When BaInBO3F2 in No. 190 is calculated with revPBE, the volume is 14.7 Å^3/atom.
When Co2ZrSi2 in I4/mmm (-2% biaxial strain in the (001) plane) is calculated with PBE, the volume is 13.2 Å^3/atom.
When SnPbO2 in No. 36 (under biaxial strain of +4.5% in the (001) plane) is calculated with rev-vdW-DF2, the volume is 19.1 Å^3/atom.
When Pd6GeBi in No. 166 (under biaxial strain of +3% in the (0001) plane) is calculated with r2SCAN, the volume is 16.8 Å^3/atom.
We ran PBEsol on ZrSi3O8 in C2/m and found that its volume is 9.0 Å^3/atom.
We ran PET-OMat-S (machine-learned potential) on FeCoB2 in No. 31 (under biaxial strain of +1% in the (001) plane) and found that its volume is 8.0 Å^3/atom.
We ran PBE on Hf2WTiO8 in No. 12 (under biaxial strain of +1.6% in the (010) plane) and found that its volume is 12.3 Å^3/atom.
We ran MACE-MPA-0 (machine-learned potential) on Ti2HgN2 in No. 99 (P = 10 GPa) and found that its volume is 15.6 Å^3/atom.